Calculated properties

r2SCAN+rVV10 with HSE06 band edges run on P4/mmm BaNb4O6(001) on F-43m CdS(100) (remark: this method failed a lab check: a barrier's change between two metals on one substrate) finished: electron barrier = -0.282 eV, hole barrier = 2.39 eV
r2SCAN+rVV10 run on film of Au (001) on AlF3 (01−12) (rhombohedral trifluoride type) (remark: this method failed a lab check: a work of adhesion's change between two substrates) finished: work of separation = 0.340 J/m², work of adhesion (at most twice the metal's surface energy) = 0.344 J/m², contact angle = 139 degrees
r2SCAN+rVV10 with HSE06 band edges run on vertical Bi2Te2Se/MoSe2 heterostructure of monolayers (remark: this method failed a lab check: barrier for holes) finished: hole barrier from the lower sheet into the upper = 0.0354 eV
DFT (r2SCAN) run on GaTa in contact with HfO2 (remark: a learned potential made the glass; this method failed a lab check: effective work function on HfO₂) finished: effective work function = 3.87 eV
DFT (r2SCAN) run on MnPtAl (P63/mmc) finished: shear modulus = 56 GPa, Young's modulus = 150 GPa
HSE06 + SOC run on Ge/ZnS0.0625Se0.9375 on GaAs(110) finished: hole barrier from the first layer into the second = 1.58 eV, calculated first layer's gap = 0.711 eV, calculated second layer's gap = 2.33 eV
r2SCAN with HSE06 band edges run on NbSi2 on a Ge (111) substrate finished: electron barrier = 0.579 eV, hole barrier = 0.0737 eV
r2SCAN+rVV10 run on vertical PtTe2/BiI3 heterostructure of monolayers (remark: unreliable, as it has next to no gap) finished: binding energy = 11.6 meV/Å², spacing = 3.76 Å, interface dipole = 0.0378 eV
r2SCAN+rVV10 run on hexagonal LaCu2 (10-11)/tetragonal Mo2N (001) interface, coincidence cell 2 finished: work of separation = 2.73 J/m², shortest distance across = 2.00 Å, contact potential = -0.557 eV
r2SCAN+rVV10 run on cubic VN (100)/hexagonal Mg (0001) interface, coincidence cell 4 finished: work of separation = 1.40 J/m², shortest distance across = 2.12 Å, contact potential = -0.192 eV
r2SCAN+rVV10 with HSE06 band edges run on rhombohedral Ba3Nb2O8 (01-12) on trigonal La2O2Se (01-11) finished: valence offset (film less substrate) = -2.72 eV, conduction offset (film less substrate) = 0.213 eV
r2SCAN+rVV10 with HSE06 band edges run on vertical BiI3/WSe2 heterostructure of monolayers finished: electron barrier from the lower sheet into the upper = -1.12 eV
r2SCAN+rVV10 run on Fdd2 Ba3P4(110) on P-4m2 AlInAs2(100) [zincblende (110)] finished: work of separation = 0.708 J/m², shortest distance across = 2.36 Å, interface dipole = -1.56 eV
r2SCAN+rVV10 with HSE06 band edges run on I-42d AgAlTe2(101) on R-3m CuInO2(01-12) finished: valence offset (film less substrate) = 0.724 eV, conduction offset (film less substrate) = 0.999 eV
r2SCAN+rVV10 with HSE06 band edges run on tetragonal AlInAs2 (100) [zincblende (110)] on cubic ScNiSb (110) finished: valence offset (film less substrate) = -1.22 eV, conduction offset (film less substrate) = -0.178 eV
r2SCAN+rVV10 run on face-centered cubic Al (110)/cubic Ba3SnO (110) interface finished: work of separation = 1.13 J/m², shortest distance across = 2.64 Å, contact potential = 2.54 eV
r2SCAN+rVV10 run on chalcopyrite-type ZnSnSb2 (100)/orthorhombic Zn2SnO4 (001) [spinel (100)] interface finished: work of separation = 0.495 J/m², shortest distance across = 2.04 Å, interface dipole = 0.279 eV
DFT (r2SCAN) run on Hf5BN4 (I4/m) finished: formation energy = -1.72 eV per atom
r2SCAN+rVV10 with HSE06 band edges run on Nowotny–Juza LiZnP (110) on tetragonal AlInP2 (100) [zincblende (110)] finished: valence offset (film less substrate) = 0.550 eV, conduction offset (film less substrate) = 0.215 eV
r2SCAN+rVV10 run on monoclinic LaNbO4 (22-1)/tetragonal TlInSe2 (100) interface finished: work of separation = 0.737 J/m², shortest distance across = 2.61 Å, interface dipole = -0.856 eV
DFT (r2SCAN) run on amorphous SiO2–HfO2 dielectric stack incorporating a layer of Ag–Ge–O with cation fractions of 75% Ag and 25% Ge (remark: a learned potential made the glass) finished: threshold shift = -0.781 V, added thickness = 2.10 Å, energy per cation from its crystalline oxide = 0.024 eV
r2SCAN+rVV10 run on pyrite-type PdAs2 (111)/rhombohedral PdCoO2 (01-15) interface, coincidence cell 3 finished: work of separation = 2.56 J/m², shortest distance across = 1.89 Å, contact potential = 0.596 eV
r2SCAN+rVV10 with HSE06 band edges run on hexagonal Mg (10-10) contact to tetragonal Ga2Te5 (121), coincidence cell 3 (remark: this method failed a lab check: a barrier's change between two metals on one substrate) finished: electron barrier = 0.552 eV, hole barrier = 0.943 eV
r2SCAN+rVV10 run on Ta (110) contact to 1L PtSe2 (remark: the sheet didn't stay whole) finished: unrelaxed work of separation = 5.42 J/m², spacing = 1.93 Å, work function of the contact = 4.92 eV, change of vacuum level on adding the sheet = 0.430 eV